First-principles data

We ran HSE06 on a missing O atom near the SiO$_{2}$-on-4H-SiC interface on the polar faces (model 3) (3.8 Å into the amorphous SiO2 from interface 1, the Si face, (0001), of 4H-SiC against SiO2, at a site bonded to 2 Si, Fermi level at the VBM of 4H-SiC, against O2 molecules) (remark: one site in one model; includes a wider rearrangement of the stack; the carrier is trapped on other atoms nearby; its rebonding leaves an atom further out short of a bond; not checked against measurements) and found that its defect formation energy in charge state +1 is 4.93 eV.
We ran r2SCAN+rVV10 on antipolar orthorhombic (Pbca) HfO$_{2}$ doped with 6.25 cat.% Gd, charge-compensated by oxygen vacancies on 1.56% of the O sites (film constrained in plane to the (001) net of the polar phase, biaxially strained by +3%, own lowest-energy orientation, alloy modeled by one Hf$_{30}$Gd$_{2}$O$_{63}$ SQS) and found that its crystal volume per cation-sublattice site is 34.42 Å³ and its half the trace of the in-plane stress tensor (tensile positive) is 10.5 GPa.
When a C atom (in C5HCuF6O2; bonded to H and 2 C) of the adsorbed product of the step Si-H* + Cu(hfac)2 → Si-Cu(hfac)* + Hhfac on hydrogen-passivated Si(100)-2×1 surface with a single H on every dimer atom (surface coverage 0.85 nm⁻²) is calculated with HSE06 ΔSCF on r2SCAN+rVV10 geometries (remark: its lab check passed, but had no case like this; the product may have lower forms), the binding energy E$_{b}$ of the carbon 1s level with respect to the vacuum level of the surface without adsorbates (calibrated to one measured line) is 289.18 eV.
When the reaction N-H* + N-Ti(NMe2)3* → (N)2Ti(NMe2)2* + HNMe2 (later ligand exchange; following N-H* + Ti(NMe2)4 → N-Ti(NMe2)3* + HNMe2; the grafted Ti is bonded to one NH of the surface) on β-Si3N4(0001) with 6.0 NH2 and 6.0 NH per nm² (1.50 nm² cell) is calculated with r2SCAN+rVV10, the TS bond length of the new H-N bond is 1.33 Å, the TS bond length of the new Ti-N bond is 2.40 Å, the saddle-point distance R(N···H) of the bond broken in the reaction is 1.25 Å, the saddle-point distance R(Ti···N) of the bond broken in the reaction is 2.29 Å and the TS imaginary frequency (lower bound) is 1043 cm^-1.
When Ru substituting for Al at the coincidence interface of NiAl(110) with Ta-terminated WC-type TaN(0001) (A = 1.51 nm² per solute, coincidence lattice of 13:20 surface meshes, azimuthal rotation 16.1°, TaN strained by 1.5% and -0.6%) is calculated with r²SCAN (remark: this method missed its lab check; an idealized interface, with no sites tried inside the TaN; the host has moments that may be an artifact; the conductor would break within itself first), the Rice-Wang embrittlement energy per solute atom, signed negative for embrittlers and positive for cohesion enhancers, solute ending up on the NiAl fracture surface is 1.46 eV and the ΔW$_{sep}$ (solute on the NiAl fracture surface) is 0.16 J m⁻².
We ran DD-PBE0 on HSE06 geometries on antisite carbon on the silicon sublattice adjacent to a carbon interstitial (C$_{Si}$–C$_{i}$) in 4H-silicon carbide in #186 (4H polytype, charge +1, spin 1/2, on the quasi-cubic site of Si, about Cs symmetry, nucleus: Si with 4 C at 1.86 to 1.89 Å, 2.6 Å from the atom with the most spin, mean of 2 alike) and found that its spin density integrated over the atom's Voronoi cell is 0.028 electrons.
We ran r²SCAN on gallium on the silicon site near the interface of Si$_{3}$N$_{4}$ on polar-face Al$_{0.25}$Ga$_{0.75}$N (2.8 Å into the amorphous Si3N4 from interface 2, the N face, (000-1), of Al0.25Ga0.75N against Si3N4, at a site bonded to 4 N) (remark: one site in one model; involves a charge at which the stack's own anions bond to each other; not converged with the cell's size; the same calculation in HSE06 missed its lab check) and found that its disproportionation energy U_eff for 2 D^q → D^(q+1) + D^(q−1), q = 0 is -0.27 eV.
We ran HSE06 on chromium on the silicon site (CrSi) in sinoite (disilicon dinitride oxide) (charge 0, spin 1, about C1 symmetry, nucleus: Si with 1 O at 1.62 Å and 3 N at 1.71 to 1.73 Å, 2.98 Å from the atom with the most spin, mean of 3 alike) and found that its spin density integrated over the atom's Voronoi cell is 0.007 electrons, its spin-up minus spin-down s occupation in the atom's PAW sphere is 0.002 electrons, its atomic p spin population ρ$_{p}$ (PAW sphere) is 0.004 electrons and its atomic d spin population ρ$_{d}$ (PAW sphere) is 0.001 electrons.